First-principles data

crystal; system; method; remark; result
loss of one Br atom from adsorbed WOBr2 to the W(110) surface, leaving WOBr* and Br*; -; optB88-vdW//rev-vdW-DF2; this method puts whole depositions too far uphill; surface reaction energy ΔE, each adsorbate in its own cell -1.01 eV
reaction ScBr* → Sc* + Br* on Al/Sc-terminated Al3Sc(111) precovered with 13.8 Al per nm²; 1.16 nm² cell; RPBE//rev-vdW-DF2; this method puts whole depositions too far uphill; surface reaction energy ΔE, each adsorbate in its own cell 1.47 eV
reaction Ta(N(CH3)2)2* → Ta(CH3NCH2)(N(CH3)2)* + H* on Al-terminated Al3Ta(110); -; rev-vdW-DF2; this method puts whole depositions too far uphill; surface reaction energy ΔE, each adsorbate in its own cell 0.00 eV
HfAl2O5 glass; reaction Hf-O + H2O → Hf-OH + H-O of one molecule with one Hf-O bond, at one 2.07 Å bond picked for a low transition state, with the attacked Hf bonded to 7 O, and the leaving O to 2 Al and 1 Hf at angles of 103° and 104° to the bond; rev-vdW-DF2 on r2SCAN+rVV10 geometries; "the same calculation in r2SCAN+rVV10 missed its lab check on reaction energies; a learned potential made the glass; other bonds change too; the search is unsure in glasses with a metal; the attacked bond doesn't fully break; includes a lasting rearrangement of the glass"; E(product) − E(empty glass) − E(free molecule) -0.41 eV
reaction Ti(NH2)CpCl2* → Ti(HCl)Cp(NH)Cl* on N/Ti-terminated TiN(100); -; optB88-vdW//rev-vdW-DF2; this method puts whole depositions too far uphill; surface reaction energy ΔE, each adsorbate in its own cell 4.38 eV
loss of F from Al(CH3CH(CH2)CH3)F* forming Al(CH3CH(CH2)CH3)* and F* over Al3Ti(110) (Al-terminated); -; r2SCAN+rVV10//rev-vdW-DF2; this method puts whole depositions too far uphill; surface reaction energy ΔE, each adsorbate in its own cell 0.47 eV
the reaction CH3CHC* → CH2CHC* + H* on Mo(321); -; rev-vdW-DF2; not checked against measurements; surface reaction energy ΔE, each adsorbate in its own cell -0.84 eV
dissociation of adsorbed SiCl2I into adsorbed SiCl2 and an adsorbed I atom on Si-terminated PtSi(011) (axes b < a < c); -; rev-vdW-DF2; not checked against measurements; surface reaction energy ΔE, each adsorbate in its own cell -0.43 eV
clean C54-TiSi2(001); "reaction Ru(EtCp)(NC4H4) → C11H12NRu* + H* (by C-H scission; Ru(EtCp)(NC4H4) = (ethylcyclopentadienyl)(pyrrolyl)ruthenium), 1.57 nm² cell"; RPBE//r2SCAN+rVV10; "not checked against measurements; its electronic state is in doubt; other bonds change too; the slab has a lower form"; reaction energy from the separated reactants to the adsorbed products -1.39 eV
Ru(10-11): cyclo[CH2CH2CH2CH2CH]* → cyclo[CH2CH2CH2CHCH]* + H*; -; RPBE//rev-vdW-DF2; not checked against measurements; surface reaction energy ΔE, each adsorbate in its own cell -0.60 eV
bare Cu(111) surface; "reaction [C2F3O2]* + Ru(tmm)(CO)3 → [C2F3O2]Ru(tmm)(CO)2* + CO (Ru(tmm)(CO)3 = tricarbonyl(trimethylenemethane)ruthenium) at a full inhibitor layer of CF3COOH (bound by CF3COOH → C2O2F3* + ½ H2; 6.1 per nm²), 1.48 nm² cell"; optB88-vdW//r2SCAN+rVV10; not checked against measurements; "reaction energy from the separated reactants to the adsorbed products 1.81 eV; ΔE, separated reactants → separated products 2.00 eV"
decomposition of chemisorbed or physisorbed CH3C(CH)N to surface-bound CH3C(C)N and H on Al/Ni-terminated NiAl(110); -; optB88-vdW//rev-vdW-DF2; not checked against measurements; surface reaction energy ΔE, each adsorbate in its own cell 0.52 eV
the reaction SiH2F2* → SiH2F* + F* on Ru/Si-terminated CsCl-type RuSi(110); -; optB88-vdW//rev-vdW-DF2; not checked against measurements; surface reaction energy ΔE, each adsorbate in its own cell 0.56 eV
loss of one H atom from adsorbed AlH2F to the Rh(111) surface, leaving AlHF* and H*; -; optB88-vdW//rev-vdW-DF2; "this method puts whole depositions too far uphill; a bond is so stretched that an adsorbate may be little more than its pieces"; surface reaction energy ΔE, each adsorbate in its own cell -0.04 eV
dissociation of adsorbed HCN into adsorbed CH and an adsorbed N atom on Si-terminated IrSi(011) (axes b < a < c); -; rev-vdW-DF2; not checked against measurements; surface reaction energy ΔE, each adsorbate in its own cell 1.47 eV
N(CH3)2* -> CH3NCH2* + H* on δ-Ni2Si(100) with Ni termination, in the b < a < c setting; -; r2SCAN+rVV10//rev-vdW-DF2; not checked against measurements; surface reaction energy ΔE, each adsorbate in its own cell 0.40 eV
H-capped silicon (100)-(2×1) surface, one H on each atom of the dimers; "reaction Mo(NMe2)4 → Mo(NMe2)3* + NMe2* (opening one of the surface's Si-Si bonds; Mo(NMe2)4 = tetrakis(dimethylamido)molybdenum), 1.18 nm² cell"; optB88-vdW//r2SCAN+rVV10; not checked against measurements; reaction energy from the separated reactants to the adsorbed products -0.73 eV
a-SiO2 with an OH site density of 4.1 sites/nm²; "reaction MoF6 → MoF5* + F* at a full inhibitor layer of bis(dimethylamino)dimethylsilane (bound by SiMe2(NMe2)2 + H* → SiC4H12N* + C2H7N; 2.1 per nm²), less one molecule per cell,, 1.45 nm² cell"; HSE06-D3(BJ)//r2SCAN+rVV10; "not checked against measurements; a product has no bond to the surface, and might desorb; one patch of a glass that a learned potential made; the reference layer relaxed to a lower form; the slab has a lower form"; reaction energy from the separated reactants to the adsorbed products -0.94 eV
decomposition of chemisorbed or physisorbed RhCl3 to surface-bound RhCl2 and Cl on Al/Rh-terminated RhAl(110); -; RPBE//rev-vdW-DF2; this method puts whole depositions too far uphill; surface reaction energy ΔE, each adsorbate in its own cell -0.97 eV
reaction Ni(CO)* → Ni* + CO* on Ni/Si-terminated NiSi(111) precovered with 13.0 Si per nm²; 1.16 nm² cell; rev-vdW-DF2; this method puts whole depositions too far uphill; surface reaction energy ΔE, each adsorbate in its own cell 1.01 eV
non-crystalline SiCN hydrogenated to 39 at.% H (cell formula Si36N22C28H54); reaction Si-CH3 + H2 → Si-H + CH4 of one molecule with one Si-CH3 bond, at one 1.88 Å bond picked as typical, with the attacked Si bonded to 4 C, and the leaving C to 3 H and 1 Si at angles of 107°, 113° and 115° to the bond; rev-vdW-DF2 on r2SCAN+rVV10 geometries; "the same calculation in r2SCAN+rVV10 missed its lab check on reaction energies; the glass is a bond-switching model"; ΔEr (free gas + empty glass → reacted glass + free gaseous byproduct, < 0 if favorable) -0.19 eV
amorphous Ga2O3; reaction Ga-O + H2O → Ga-OH + H-O of one molecule with one Ga-O bond, at one 1.79 Å bond picked for a low product, with the attacked Ga bonded to 4 O, and the leaving O to 2 Ga at an angle of 103° to the bond; PBE0-D3(BJ) on r2SCAN+rVV10 geometries; "the same calculation in r2SCAN+rVV10 missed its lab check on reaction energies; a learned potential made the glass; other bonds change too; the search is unsure in glasses with a metal; the attacked bond doesn't fully break"; E(product) − E(empty glass) − E(free molecule) -1.13 eV
loss of one H atom from adsorbed CH3CH(CH2)NC(CH3)O to the Co(0001) surface, leaving CH3CH(CH)NC(CH3)O* and H*; -; optB88-vdW//rev-vdW-DF2; not checked against measurements; surface reaction energy ΔE, each adsorbate in its own cell -0.07 eV
NHN* dissociation to N2* + H* over ε-TaN(10-11) with N termination; -; r2SCAN+rVV10//rev-vdW-DF2; not checked against measurements; surface reaction energy ΔE, each adsorbate in its own cell -0.34 eV
amorphous Si3N4 with 4.3 NH2 and 4.3 NH per nm²; "reaction [C4H10N]H* + Hf(NMe2)4 → [C4H10N]Hf(NMe2)3* + HNMe2 (Hf(NMe2)4 = tetrakis(dimethylamido)hafnium) at a full inhibitor layer of butylamine (bound by BuNH2 → C4H11N*; 1.7 per nm²), 1.16 nm² cell"; optB88-vdW//r2SCAN+rVV10; "not checked against measurements; its edge-sharing tetrahedra may be unusually reactive; one patch of a glass that a learned potential made; other bonds change too; the slab has a lower form"; "reaction energy from the separated reactants to the adsorbed products -1.58 eV; ΔE, separated reactants → separated products -1.08 eV"
bare rutile TiO2(110); "etch step *Ti + *OH + HBr(g) → *Ti-Br + H2O(g) (HBr turning OH into H2O; once the site has reacted with 1 HBr), 1.15 nm² cell"; r2SCAN+rVV10; "not checked against measurements; sensitive to the slab's thickness"; "E_rxn, isolated reactants to isolated products 0.76 eV; overall reaction energy at the most favorable site found, separated reactants to separated products 0.34 eV; energy of the adsorbed product state with respect to the separated reactants -1.21 eV"
clean Si(001)-2x1 with its in-plane lattice constant changed by +3.0%; reaction Ga (adatom) + Si (top layer) → Ga (top layer) + Si (adatom) (an adatom's exchange into the top layer), 2.51 nm² cell; rev-vdW-DF2//r2SCAN+rVV10; "not checked against measurements; a bare dimer is flat rather than buckled in some state; its electronic state is in doubt; on this stretched face a flat dimer may be lower"; reaction energy 0.27 eV
a-HfO2 with an OH site density of 6.7 sites/nm²; "reaction [C2H5O]* + HfI4 → I* + [C2H5O]HfI3 at a full inhibitor layer of ethanol (bound by EtOH + OH* → C2H5O* + H2O; 5.9 per nm²), less one molecule per cell,, 1.19 nm² cell"; HSE06-D3(BJ)//r2SCAN+rVV10; "not checked against measurements; one patch of a glass that a learned potential made"; ΔE, separated reactants → separated products -0.68 eV
the reaction Ir(CH3NC(CH3)NCH2)* → Ir* + CH3NC(CH3)NCH2* on Ir(111); -; optB88-vdW//rev-vdW-DF2; this method puts whole depositions too far uphill; surface reaction energy ΔE, each adsorbate in its own cell 0.15 eV
the reaction SiCl3N(C(CH3)(NCH(CH3)2))(CH(CH3)2)* → iPr-amd* + SiCl3* on Si-terminated NiSi2(111); iPr-amd: N,N'-diisopropylacetamidinate; RPBE//rev-vdW-DF2; "not checked against measurements; a lower, chelated state may have been missed"; surface reaction energy ΔE, each adsorbate in its own cell -0.83 eV
reaction CoCp(CO)2* → CoCp(CO)* + CO* on Si-terminated CoSi2(111); -; r2SCAN+rVV10//rev-vdW-DF2; this method puts whole depositions too far uphill; surface reaction energy ΔE, each adsorbate in its own cell -1.06 eV
the reaction Mo(N(CH3)2)* → Mo(CH3NCH2)* + H* on Si-terminated hexagonal MoSi2(10-11); -; RPBE//rev-vdW-DF2; this method puts whole depositions too far uphill; surface reaction energy ΔE, each adsorbate in its own cell 0.41 eV